Simulation summary

Q: What does r²SCAN give for an O atom (bonded to 2 In and 1 Zn; 3.54 Å from the defect) at interstitial H (charge +1; as a hydroxyl; nearest metals In at 2.6 Å, In at 2.6 Å, Ga at 2.8 Å, Zn at 3.1 Å and In at 3.1 Å) in a-InGaZnO4 at a low density of 5.53 g/cm³ (remark: such values missed their lab check; a learned potential made the glass; includes a lasting rearrangement of the glass)?
A: The oxygen-17 quadrupolar coupling C_Q is 5.44 MHz and the electric field gradient asymmetry parameter is 0.21.